First-principles data

At the DFT-r2SCAN level, nitrogen substituting for oxygen in amorphous indium gallium zinc oxide (In:Ga:Zn = 1:3:2) (fourfold-coordinated O site, originally 1.79 Å from Ga, 1.94 and 2.10 Å from two Zn, 2.41 Å from In) (remark: a learned potential made the glass; not checked against measurements, and a related check on crystals missed; a single hole may be bound too weakly; one site in one model; includes a lasting rearrangement of the glass) shows a transition level below conduction band (+1/0) of 0.75 eV and a transition level above valence band (+1/0) of 0.88 eV.
According to PBEsol (partly with r2SCAN force constants) + T-matrix and Boltzmann transport, Nb_Sn in rutile SnO2 in No. 136 (+1 charge state, 1 × 10²⁰ defects per cm³, excluding phonon scattering by free carriers) (remark: the same calculation in r2SCAN missed its lab check on dopants that give free carriers; the defect's scattering is probably a little low; the change in the bonds probably reaches beyond the atoms calculated) has a mean phonon-defect scattering rate (1.5 THz) of 0.45 ns⁻¹, a mean phonon-defect scattering rate (2 THz) of 8.9 ns⁻¹, a mean phonon-defect scattering rate (3 THz) of 31 ns⁻¹, a mean phonon-defect scattering rate (4 THz) of 22 ns⁻¹, a mean phonon-defect scattering rate (6 THz) of 33 ns⁻¹ and a mean phonon-defect scattering rate (8 THz) of 88 ns⁻¹.
According to PBEsol on HSE06 geometries, a Si dangling bond (backed by two N and one O) with added Cl (charge 0; 0.1 Å into the amorphous SiO2 from the interface; nearest its centre are Cl at 1.0 Å, Si at 1.0 Å and N at 2.2 Å) in a stack of SiO2/Si3N4 (remark: atoms' shifts narrowly missed their lab check; one small model of the interface) has an initial-state Si 2p binding-energy shift caused by the defect (one atom 1.0 Å from the defect's centre) of 0.73 eV, an initial-state N 1s binding-energy shift caused by the defect (one atom 2.2 Å from the defect's centre) of 0.02 eV, an initial-state N 1s binding-energy shift caused by the defect (one atom 2.3 Å from the defect's centre) of 0.10 eV, an initial-state O 1s binding-energy shift caused by the defect (one atom 2.3 Å from the defect's centre) of 0.29 eV, an initial-state Si 2p binding-energy shift caused by the defect (one atom 2.7 Å from the defect's centre) of 0.08 eV and an initial-state O 1s binding-energy shift caused by the defect (one atom 2.9 Å from the defect's centre) of -0.03 eV.
At the DFT-r2SCAN level, interstitial Cu in amorphous Ru50Zr50 (seeded in the largest open-volume sites and relaxed, site-averaged) (remark: a learned potential made the glass) shows a Bader charge of Cu (at rest) of -0.73 e, a Bader volume of Cu (at rest) of 15.9 Å³, a magnetic moment of Cu (at rest) of 0.0 μB and a distance from Cu to its nearest atom (at rest) of 2.51 Å.
According to ωB97M-V//ωB97X-D3(BJ), the gas-phase dissociation CrBr4⁻ → CrBr3⁻ + Br (remark: not checked against measurements; unsure, as CCSD(T) disagrees) has a dissociation energy at 0 K of 1.93 eV.
At the rev-vdW-DF2 level, the reaction CHCHCHCHCO* → CCHCHCHCO* + H* on Co(0001) (remark: this method missed its lab check) shows an activation barrier from the adsorbed reactant of 0.39 eV.
According to RPBE, Ir self-diffusion along the coherent interface of Ir(111) with Ru(0001) (domain matching at 1:1 surface unit cells, 0° twist, Ru carrying strains of 0.5% and 0.5%) (remark: the same calculation in r2SCAN missed its lab check; an idealized interface; metastable, as the host can rebuild around the defect) has an activation energy in the easiest direction minus the bulk's of -0.05 eV.
According to r2SCAN+rVV10, perovskite SrTiO3 with 1 Na for Sr and 1 F for O in 4 formula units (lowest arrangement found, stress-free, space group Cm) (remark: not checked against measurements) has a mean bond length of Sr of 2.697 Å, a shortest bond of Sr of 2.550 Å, an effective coordination number of Sr of 10.8, a largest displacement of Sr from its ideal site of 0.20 Å, a mean bond length of Na of 2.685 Å and a shortest bond of Na of 2.478 Å.
At the r2SCAN+rVV10 level, HfI4 adsorbed on a full inhibitor layer of acetic acid (bound by AcOH + NH2* → C2H3O2* + NH3; 4.3 per nm²) on amorphous Si3N4 with 4.3 NH2 and 4.3 NH per nm² (1.16 nm² cell) (remark: not checked against measurements; one patch of a glass that a learned potential made; the slab has a lower form) shows a molecular adsorption energy (negative if bound) of -1.40 eV.
According to LAK ΔSCF on r2SCAN geometries, an O atom (bonded to 4 Al at 1.87 to 2.05 Å; 3.7 Å into the amorphous Al2O3 from the electrode's outer plane) in a stack of amorphous Al2O3 between W(110) electrodes (remark: atoms' shifts narrowly missed their lab check; one small model of the interface; the stack has a lower, rebuilt form; the shift's zero is unsure by a few tenths of an eV) has a core-level O 1s binding-energy shift (relative to the mean line 3 to 5.5 Å from the metal in the amorphous Al2O3) of 0.19 eV.
At the r2SCAN+rVV10 with HSE06 band edges level, Ge_Mo in 2H-MoSe2 (optimal growth conditions for doping, Ge at -0.07 eV and Mo at -1.44 eV on a chemical-potential scale where the pure elements are 0) (remark: the defect may not keep this charge in a larger cell; not checked against measurements) shows a formation energy with Fermi level at valence band top (charge +2) of 3.44 eV.
At the RPBE//rev-vdW-DF2 level, Si(CH3)2(OC(CH3)(CHC(CH3)(O)))/Mo(110) (remark: the same calculation in rev-vdW-DF2 missed its lab check) shows a formation energy (against CH4(g), H2O(g), SiH4(g) and H2(g)) of 5.54 eV.
At the harmonic transition-state theory on optB88-vdW//rev-vdW-DF2 level, CH2CHCH_ad → CHCHCH_ad + H_ad on IrSi (011) (Si-terminated, axes b < a < c) (remark: the same calculation in rev-vdW-DF2 missed its lab check on barriers) shows a log10 of the forward rate constant in s⁻¹ (200 °C) of 6.1, a log10 of the forward rate constant in s⁻¹ (300 °C) of 7.3, a log10 of the forward rate constant in s⁻¹ (400 °C) of 8.2 and a log10 of the backward rate constant in s⁻¹ (300 °C, per site at unit coverages) of 8.6.
According to RPBE on rescaled rev-vdW-DF2 geometries, Si in place of one Rh atom 4.3 Å below the Rh(111) surface (remark: the same calculation in rev-vdW-DF2 missed its lab check on pure metals) has a substitution energy (Si taken from solid Si, Rh returned to solid Rh) of -1.15 eV.
At the ωB97M-V//r2SCAN+rVV10 level, SiH3(NMe2) adsorbed on bare monoclinic HfO2(001) (undissociated, 0.95 molecules/nm²) (remark: not checked against measurements; the surface is metastable, as it has a lower form; at best metastable, as a reacted form is lower in r2SCAN+rVV10; a bond of the surface opens) shows an adsorption energy (negative if bound) of -2.04 eV.
At the rev-vdW-DF2 level, Sb in place of one Ta atom 1.3 Å below the Al-terminated Al3Ta(110) surface (Sb relaxes off the site) (remark: this method missed its lab check on pure metals) shows a substitution energy (Sb taken from gaseous SbH3 minus 3/2 H2, Ta returned to solid Ta) of 0.23 eV and a segregation energy (from the like site 4.0 Å deep, negative if this site is favored) of -1.16 eV.
At the LAK + Boltzmann transport with a constant relaxation time level, L12 Ni3Ge in No. 221 (crystal structure from r2SCAN) (remark: the same calculation in r2SCAN missed its lab check on Hall coefficients for a constant mean free path; the mean Hall coefficient's sign depends on the scattering that is assumed) shows an ordinary weak-field Hall coefficient at 295 K (negative if electron-like) of -7.35 ×10⁻¹⁰ m³/C.
According to r2SCAN with semicore states, an O atom (bonded to 1 In and 2 Ga at 1.86 to 2.20 Å) in amorphous 2:2:1 indium-gallium-zinc oxide (defect-free, melt-quenched sample 3) (remark: such values missed their lab check; a learned potential made the glass) has a quadrupole coupling C_Q of ¹⁷O of 5.79 MHz.
According to PW6B95-D3(BJ)//ωB97X-D3(BJ), the gas-phase ligand exchange Ir(acac)(CO)2 + AlH3 → IrH(CO)2 + AlH2(acac) (acac: acetylacetonate) (remark: not checked against measurements) has a reaction enthalpy at 298 K of -78.9 kJ/mol.
At the r2SCAN-D4/SMD//B3LYP-D4 level, F⁻-mediated Si–N bond scission in aqueous solution at a SiH-NH vertex of the Si4(NH)6 cage (silicon nitride cluster model, H on the other vertices) (plus 3 explicit H2O, etchant conc. 1 M, proceeding associatively) (remark: this method missed its lab check; the change with temperature is unreliable; ωB97M-V's Si-N barriers are far below those from measured etch rates) shows a log10 of the Eyring rate per bond in s⁻¹ (80 °C, 1 mol/L of etchant) of 3.9.
At the RPBE level, an undercoordinated C atom substituting for Si in the topmost layer and bonded only to three C near the boundary between SiO2 and the polar faces of 4H-SiC (model 4) (0.9 Å into the 4H-SiC from interface 1, the Si face, (0001), of 4H-SiC against SiO2, total charge 0, reaction: C-H + HF → C-F + H2) (remark: one path at one site in one model; an end point may not be fully relaxed; not checked against measurements) shows an energy of the initial state relative to the neutral passivated site alone and HF in the gas of 0.67 eV, an energy of the final state relative to the neutral passivated site alone and HF in the gas of 1.67 eV and a reaction energy from separated reactants to separated products of 1.11 eV.
At the DFT (LDA) level, Al0.75Sc0.25N, layered hexagonal, buckling suppressed by constraint, La dopant on 4.17% of cation sites (stress-free, Al34Sc12La2N48 SQS supercell, one configuration) (remark: the same calculation in HSE06 missed its lab check) shows a calculated band gap (counting any defect levels) of 1.77 eV.
At the LAK level, an O vacancy in a stack of monoclinic HfO2(010) sandwiched between W(110) electrodes (interface 2, m-HfO2 side, 4.4 Å from the electrode's surface plane, site bonded to 3 Hf, 9.4×10¹³ /cm²) (remark: one site in one model; only metastable here; not checked against measurements) shows a formation energy at the electrode's Fermi level (against O2 molecules) of 6.53 eV, a scavenging energy to move this site's O into the electrode (negative if favourable) (between the electrode's inner atoms) of 7.32 eV and an energy to move this site's O to the nearer interface (negative if favourable) of 2.24 eV.
According to scalar-relativistic LDA, an isolated pair of neutral Sc and Sn atoms (lowest electronic state found, relative to the separate atoms) (remark: not checked against measurements) has an interaction energy (2 Å apart) of 0.147 eV, an interaction energy (2.2 Å apart) of -1.546 eV and an interaction energy (2.4 Å apart) of -2.454 eV.
According to ωB97M-V//ωB97X-D3(BJ), the gas-phase dissociation InMe2(NH2)⁻ → InMe(NH2) + CH3⁻ (remark: not checked against measurements) has a dissociation energy at 0 K of 2.90 eV.
At the r2SCAN-D4//ωB97X-D3(BJ) level, the gas-phase ion-pair formation e⁻ + InH(OMe)2 → InH(OMe)⁻ + OCH3⁺ (rearranged) + e⁻ (remark: not checked against measurements) shows a thermochemical threshold energy at 0 K of 8.56 eV.
According to DFT-r2SCAN, S on the Al site at the coincidence interface between RuAl(110) and Si-terminated 3C-SiC(111) (substitution at the most compressed Al site, coverage one solute per 1.64 nm², 13 and 20 surface cells matched, relative rotation 16.1°, SiC strained 0.8% and -1.3%) (remark: not checked against measurements; an idealized interface, with no sites tried inside the SiC; the host has moments that may be an artifact) has a segregation energy from a substitutional site in bulk RuAl (negative if bound) of -0.02 eV.
According to PBEsol ΔSCF on r2SCAN+rVV10 geometries, a surface Al atom (bonded to 5 O, and to Cl of the adsorbate; 1.9 Å below the adsorbate-free surface's top heavy atom) beside intact adsorbed InCl3 on a-Al2O3 (7.2 OH/nm²) (adsorbate coverage of 0.90 per nm²) (remark: its lab check passed, but had no case like this; one small patch, and a learned potential made the glass; the surface is metastable, as it has a lower form; a bond of the surface opens) has a core-level Al 2p3/2 binding-energy shift (relative to the substrate's own line) of 0.59 eV.
According to DFT-r2SCAN, a Ga atom (bonded to 5 O; to 4 O without the defect; 3.93 Å from the defect) at an O vacancy holding one H (charge -1; as H on metal; the missing O was bonded to 3 Ga; nearest metals Ga at 1.6 Å, Ga at 1.6 Å, Ga at 2.1 Å, Ga at 3.3 Å and Ga at 3.4 Å) in amorphous Ga2O3 (remark: such values missed their lab check; a learned potential made the glass; metals trap two of the electrons, and in HSE06 such forms are almost never as stable as charge +1) has a quadrupole coupling C_Q of ⁷¹Ga of -13.8 MHz and a field-gradient asymmetry η of 0.83.
At the ωB97M-V//ωB97X-D3(BJ) level, the gas-phase dissociative electron attachment e⁻ + LaCl2(SMe) → LaCl2⁻ + SMe (remark: not checked against measurements) shows a thermochemical threshold energy at 0 K of 2.51 eV.
According to HSE06 + transition-state theory with a kT/h prefactor, an undercoordinated Si atom (two bonds to O, one to Si, one dangling) near the boundary between SiO2 and the (110) surface of Si0.75Ge0.25 strained to a Si substrate (1.4 Å into the amorphous SiO2 from interface 1, total charge 0, reaction: Si• + H2 → Si-H + H) (remark: one path at one site in one model; the released atom ends up bonded, not free; this method missed its lab check) has a log10 of the zero-point-corrected forward rate per second (at 125 °C) of 3.4, a log10 of the zero-point-corrected forward rate per second (at 400 °C) of 7.5, a log10 of the zero-point-corrected reverse rate per second (at 125 °C) of 3.3 and a log10 of the zero-point-corrected reverse rate per second (at 400 °C) of 7.5.
According to rev-vdW-DF2, the elementary step PH3* → PH2* + H* on the Ru/Si-terminated (110) surface of RuSi in the CsCl structure type (remark: the saddle is mainly another motion than the bond's breaking) has a P-H distance in the transition state (breaking bond) of 1.48 Å, a magnitude of the transition state's imaginary frequency (rigid slab) of 68 cm-1, a net Bader charge on the adsorbate in the transition state of 0.10 e and a zero-point correction to the forward barrier of -0.03 eV.